Computed values

monoclinic B5P6Sb [Cm]; PBE+SOC; density of states N(E) averaged over approximately EF ± 0.4 eV: 0.155 states/eV per atom
Nb2SeS [P-6m2]; MACE-MPA-0 (machine-learned potential); formation energy: -0.8 eV/atom
Al2InN3 [P-3m1], +2% biaxial strain in the (0001) plane, other dimensions held; PBE; calculated Eg^dir: 2.294 eV
orthorhombic In2SSe [Pmn2_1]; PET-MAD-S 1.6 (machine-learned potential) (remark: doubtful: it relaxed to a cell whose proportions differ from the given one's by over 8%); volume per atom: 26 Å^3/atom
tetragonal C3Si2 [I-4m2], under uniaxial strain of +2.4% in the [001] direction; GFN1-xTB (tight binding); volume per atom: 10 Å^3/atom
trigonal BaBi2Mg2 [P-3m1], in the BaMg2Sb2 lattice; HSE06@PBE; calculated Eg^dir: 1.214 eV
rhombohedral CaF4Sr [R-3m]; PW91; direction-averaged optical dielectric constant: 2.271; direction-averaged n(0): 1.507; ne − no: 0.000
orthorhombic Al14EuLa3Rh2 [Imm2]; PBE+U; formation energy: -0.5 eV/atom
GaAlSb2 [P-4m2], +1% uniaxial strain along [110]; PET-OMat-S (machine-learned potential) (remark: without LO-TO splitting); top zone-centre optical mode: 316 cm^-1
hexagonal AlZr3 [P6_3/mmc]; LDA; density of states N(E) averaged over approximately EF ± 0.2 eV: 0.874 states/eV per atom
BaS2 [C2/c]; MACE-MPA-0 (machine-learned potential); bulk modulus B0: 34 GPa
orthorhombic indium tantalate [Cmmm], in the InVO4 lattice; r²SCAN; hole eff. mass (directional harmonic avg.): 1.720 m0
monoclinic ReV4W3Zr4 [C2/m], under uniaxial strain of +2% in the [100] direction; PBE; elastic strain energy: 2.926 meV/atom; σ_uniaxial (tensile > 0): 2.805 GPa
trigonal AlGaInN3 [P3m1], +0.75% biaxial strain parallel to (0001); HSE06@PBE; calculated Eg^dir: 1.882 eV
orthorhombic MnO4V [Cmmm]; LDA; unit-cell parameter a: 6.244 Å; unit-cell parameter b: 6.291 Å; lattice parameter c: 2.768 Å; calculated density: 5.189 g/cm3; nearest-neighbor distance averaged over all atoms: 1.866 Å
hexagonal Se4TaTi [P-6m2]; vdW-DF-cx; density of states N(E) averaged over approximately EF ± 0.2 eV: 0.657 states/eV per atom
orthorhombic Bi2FeNi [Cmmm]; PBEsol; net magnetic moment μ: 0.6 μB per atom
orthorhombic Hf3O8Zr [Cmmm], P = 5 GPa; r²SCAN; unit-cell parameter a: 7.097 Å; unit-cell parameter b: 10.04 Å; lattice parameter c: 3.549 Å; calculated density: 9.915 g/cm3; nearest-neighbor distance averaged over all atoms: 2.168 Å; shortest Zr nearest-neighbour distance: 2.182 Å
zinc-blende tin carbide; LDA; volume per atom: 16 Å^3/atom
rhombohedral AuGe2NiZn2 [R3m]; PBEsol; volume per atom: 16 Å^3/atom
3C-SiC [F-43m], +1.5% biaxial strain in the (001) plane; revPBE; calculated band-gap energy: 1.2 eV; vs experiment: unstrained SiC (3C, F-43m): band gap 2.2 eV (bulk)
tetragonal CdHgS2 [P-4m2]; PBEsol (remark: without LO-TO splitting); top zone-centre optical mode: 280 cm^-1
La2NiLiSb4 [P-4m2], -1% biaxial strain in the (100) plane; PBE; volume per atom: 25 Å^3/atom
trigonal AlGa5N6 [P3m1]; PBEsol; hole eff. mass (directional harmonic avg.): 0.527 m0